First-principles data

Compound & Space group & Case & Functional & Remark & Result \\
\hline
tetragonal NiFe$_{8}$(100) slab & I4/mmm & 8.4 Å film & r2SCAN & - & average nearest-neighbor distance 2.435 Å; film thickness (nucleus to nucleus) 7.140 Å; separation of the closest pair of atoms 2.394 Å \\
tetragonal Zn$_{2}$Ni$_{3}$W(101) slab & P4/mmm & 10.3 Å film & PBEsol & - & workfunction 4.50 eV \\
W2TiMoTe8 & No. 25 & neutral native Te interstitial, 24-atom supercell & HSE06 & - & N(E) within ~0.4 eV of E$_{F}$ 0.166 states/eV per atom \\
orthorhombic SnAu$_{3}$Ba$_{2}$Sb$_{4}$ & C222 & Y substituting for Ba (YBa), 1 in 6 & r2SCAN+rVV10 & doubtful: it includes the strain energy of another functional's geometry & ΔE$_{sub}$ 0.95 eV \\